Calculations on Zn7Ga2 (P-31m) with r2SCAN yield a unscreened plasma energy of free electrons of 9.74 eV, a least unscreened plasma energy over polarisations of 8.53 eV, a lowest plasmon of 12.79 eV, a plasmonic quality −ε1/ε2 at 633 nm of 2.9, a sunlight absorbed by an opaque piece of 11 % and a daylight through a 10 nm film of 17 %.
Calculations on C₆H₁₂Cl₂MnN₄O₂ (P2₁/c, #14) with r²SCAN+rVV10 yield a net moment of 0.00 μB/atom.
With r2SCAN, we obtain for AgCdRhF6 (P42nm) a hole mass (in the ab plane) of 13 m_e and a hole mass (along c) of 7.2 m_e.
Calculations on CoBiSe (P2₁3, #198) with r2SCAN yield a distance to the next valence band of 0.26 eV.
Calculations on SnGeSi₂ (I4̄2d, #122) with r2SCAN yield an electron density of states mass of 0.56 m_e, an effective density of conduction states at 300 K of 1.1e+19 per cm³, a distance to the next conduction band of 0.20 eV, a hole mass of 0.26 m_e, a hole density of states mass of 0.76 m_e and an effective density of valence states at 300 K of 1.7e+19 per cm³.
Calculations on C₁₇H₁₈FeO (P1, #1) with r²SCAN+rVV10 yield a nearest neighbours (H–C) of 1.08 Å, a nearest neighbours (C–O) of 1.22 Å, a nearest neighbours (C–C) of 1.34 Å and a nearest neighbours (Fe–C) of 2.02 Å.
With r2SCAN, we obtain for CrTiC (P6̄2m, #189) a colour CIELAB (L*) of 79, a colour CIELAB (a*) of 0.00, a colour CIELAB (b*) of 4 and a colour CIELAB (C*) of 4.
With r2SCAN, we obtain for Pd3Au2Sb (Cmmm) an energy of formation of -0.22 eV/atom.
With r2SCAN, we obtain for InIr₄Sc₅ (P4/mmm, #123) an energy of formation of -1.01 eV/atom.
With r2SCAN, we obtain for Zn₆As₅ (R3̄c, #167) a field gradient Vzz (Zn) of -4.06 ×10²¹ V/m², a field gradient's asymmetry (Zn) of 0.18, a quadrupole coupling size (Zn) of 12.0 MHz and a highest NQR line (Zn) of 3.57 MHz.
With r²SCAN+rVV10, we obtain for C₄H₁₀N₂O₁₀Zn (C2/c, #15) a mean Bader charge (N) of 0.88 e, a mean Bader charge (H) of 0.30 e, a mean Bader charge (Zn) of 1.44 e, a mean Bader charge (C) of 0.48 e and a mean Bader charge (O) of -0.81 e.
With r2SCAN, we obtain for Zn₆Cu₅ (Immm, #71) an interband ε2 (3 eV) of 10 and an interband ε2 (5 eV) of 5.2.
Calculations on Au₂AgMn (P4/mmm, #123) with r2SCAN yield a computed band gap of 0.00 eV.
With r²SCAN+rVV10, we obtain for TlUH2F8 (P-1) a computed band gap of 1.99 eV.
Calculations on NiCo₃Sb₁₂ (R3̄, #148) with r2SCAN yield a nearest neighbours (Co–Sb) of 2.52 Å and a nearest neighbours (Ni–Sb) of 2.57 Å.
Calculations on Er5(BO3)2F9 (C2/c) with r2SCAN yield an electrons per atom (filled shells, F 2p) of 5.6 and a band centre from the valence band top (filled shells, F 2p) of -3.06 eV.
With r²SCAN with spin–orbit coupling, we obtain for CH6MnN10 (P21/c) a magnetic anisotropy constant of 0.0085 MJ/m³ and a magnetic anisotropy energy of 0.010 meV per magnetic atom.
With r²SCAN+U, we obtain for AlW2MoO8 (P2/c) a net moment of 0.00 μB/atom.
With r²SCAN+U, we obtain for RhCoZnO₄ (Imma, #74) a volume of 10.2 Å³/atom.
Calculations on BaAg2AlF8 (P-1) with r2SCAN yield a Curie Weiss temperature of 307 K.
Calculations on Pt₄Sc₅Si₆ (Immm, #71) with r2SCAN yield a computed band gap with spin-orbit coupling of 0.00 eV.
Calculations on Zn₈Cu₂Ru (C2/m, #12) with r2SCAN yield an elastic constant (C46) of 2.1 GPa.
With r²SCAN+rVV10 shifted to the HSE06 gap, we obtain for CeBaK₂Br₈ (Pmmm, #47) a refractive index at 589 nm (along a) of 2.44, a refractive index at 589 nm (along b) of 1.97 and a refractive index at 589 nm (along c) of 2.61.
With r²SCAN+rVV10, we obtain for CoHoCsSe₃ (Cmcm, #63) a distance to the next valence band of its spin of 0.12 eV.